Computed values

- LiIr (P-6m2), (11-20)-oriented surface, 6.6 Å thick layer: RPBE (remark: doubtful: it includes the strain energy of another functional's geometry) surface energy 1.68 J/m²
- ordered CdS₀.₇₅Se₀.₂₅ (P3m1), (11-20)-oriented surface, 8.5 Å thick layer: PET-OMAD-S (machine-learned potential) surface energy 0.35 J/m²